DFT results

With optB88-vdW on rev-vdW-DF2 geometries, we obtain for an ordered monolayer of the carboxylic acid C12H24O2 (R-COOH → RCOO* + ½ H2, R = undecyl) on unfunctionalized NiAl(110) (surface density 4.33 molecules per nm², 1 in each cell) (remark: this kind of calculation missed its lab check; such changes were mostly too negative; noisy by about 0.05 eV) a change in work function on coating of -1.71 eV.
With r2SCAN+rVV10 on rev-vdW-DF2 geometries, we obtain for an ordered monolayer of the sulfonic acid C10H5F17O3S (R-SO3H → RSO3* + ½ H2, R = 1H,1H,2H,2H-perfluorodecyl) on bare Ru(0001) (2.65 molecules per nm², 1 per cell) (remark: this kind of calculation missed its lab check; such changes were mostly too negative) a change in work function on coating of -0.79 eV.
With r2SCAN+rVV10 on rev-vdW-DF2 geometries, we obtain for an ordered monolayer of the thiol C12H23F3S (R-SH → RS* + ½ H2, R = 12,12,12-trifluorododecyl) on unfunctionalized RuAl(110) (surface density 3.19 molecules per nm², 2 in each cell) (remark: this kind of calculation missed its lab check; r2SCAN+rVV10's magnetism here may be an artefact; such changes were mostly too negative) a change in work function on coating of -0.10 eV.
With BEEF-vdW on rev-vdW-DF2 geometries, we obtain for an ordered monolayer of the alkyne C20H38 (Ge-H* + R-C≡CH → Ge-CH=CHR*, R = octadecyl) on Ge(111), with one H on each top Ge atom (4.81 molecules per nm², 2 per cell) (remark: this kind of calculation missed its lab check; such changes were mostly too negative) a change in work function on coating (the step in the vacuum level, with no band bending) of -1.09 eV.
With optB88-vdW on rev-vdW-DF2 geometries, we obtain for an ordered monolayer of the alcohol C4H10O (R-OH → RO* + H*, R = butyl, H* on a surface anion) on unfunctionalized RuO₂(110) (surface density 2.55 molecules per nm², 1 in each cell) (remark: this kind of calculation missed its lab check; r2SCAN+rVV10's magnetism here may be an artefact; such changes were mostly too negative; noisy by about 0.05 eV; without spin, though the layer may be magnetic) a change in work function on coating of -0.94 eV.
Calculations on an ordered monolayer of the thiol C11H25NS (R-SH → RS* + ½ H2, R = 11-aminoundecyl) on (110) face of bare tungsten (surface density 3.54 molecules per nm², 1 in each cell) with optB88-vdW on rev-vdW-DF2 geometries (remark: this kind of calculation missed its lab check; such changes were mostly too negative; noisy by about 0.05 eV) yield a change in work function on coating of -2.49 eV.
Calculations on an ordered monolayer of the amine C10H6F17N (R-NH2 → RNH2*, R = 1H,1H,2H,2H-perfluorodecyl) on (111) face of bare aluminum (surface density 3.63 molecules per nm², 1 in each cell) with BEEF-vdW on rev-vdW-DF2 geometries (remark: this kind of calculation missed its lab check; such changes were mostly too negative; a thicker slab binds a little more weakly) yield a change in work function on coating of -1.24 eV.
With optB88-vdW on rev-vdW-DF2 geometries, we obtain for an ordered monolayer of the carboxylic acid C12H24O3 (R-COOH → RCOO* + ½ H2, R = 11-hydroxyundecyl) on (111) face of bare nickel (surface density 4.81 molecules per nm², 1 in each cell) (remark: this kind of calculation missed its lab check; such changes were mostly too negative; noisy by about 0.05 eV) a change in work function on coating of -2.16 eV.
With r2SCAN+rVV10 on rev-vdW-DF2 geometries, we obtain for an ordered monolayer of the phosphonic acid C6H2F5O3P (R-PO(OH)2 → RPO3H* + H*, R = pentafluorophenyl, H* on a surface anion) on unfunctionalized GaN(101̄0) (surface density 2.43 molecules per nm², 2 in each cell) (remark: this kind of calculation missed its lab check; such changes were mostly too negative; protons moved, so the layer isn't quite the equation's product) a change in work function on coating (the step in the vacuum level, with no band bending) of 1.86 eV.
Calculations on an ordered monolayer of the thiol C11H25NS (R-SH → RS* + H*, R = 11-aminoundecyl, H* on a surface anion) on clean rutile TiO₂(110) slab (surface density 5.23 molecules per nm², 2 in each cell) with BEEF-vdW on rev-vdW-DF2 geometries (remark: this kind of calculation missed its lab check; sensitive to the slab's thickness; such changes were mostly too negative; not every molecule is bonded to the surface; protons moved, so the layer isn't quite the equation's product) yield a change in work function on coating (the step in the vacuum level, with no band bending) of -0.31 eV.
Calculations on an ordered monolayer of the aminosilane C12H29NSi (O-H* + R-SiMe2(NMe2) → O-SiMe2R* + HNMe2, R = octyl) on hydroxylated rutile SnO2(110), with 4.7 terminal OH and 4.7 bridging OH per nm² (3.11 molecules per nm², 2 per cell) with rev-vdW-DF2 (remark: this kind of calculation missed its lab check; sensitive to the slab's thickness; such changes were mostly too negative) yield a change in work function on coating (the step in the vacuum level, with no band bending) of -0.39 eV.
Calculations on an ordered monolayer of the carboxylic acid C5H10O2 (R-COOH → RCOO* + ½ H2, R = butyl) on (111) face of bare rhodium (surface density 5.36 molecules per nm², 1 in each cell) with BEEF-vdW on rev-vdW-DF2 geometries (remark: this kind of calculation missed its lab check; such changes were mostly too negative) yield a change in work function on coating of -1.53 eV.